DFT results

With PBE, we obtain for GdYV<sub>2</sub>O<sub>8</sub> (No. 119) a largest spin moment on one atom of 6.824 μB.
Calculations on ZrMn<sub>2</sub>Fe<sub>4</sub>Al<sub>6</sub> (No. 71) with PBE yield a largest spin moment on one atom of 2.360 μB.